Calculated properties

| crystal | system | functional | remark | segregation energy ΔE_seg from a bulk Ru substitutional site (negative if bound) [eV] |
|---|---|---|---|---|
| hcp Ru (10-13)[1-210] symmetric tilt grain boundary containing S | Ru substitutional site, 1.7 Å off the boundary plane, 1 solute/0.67 nm² | r²SCAN | this method missed its lab check | -0.46 |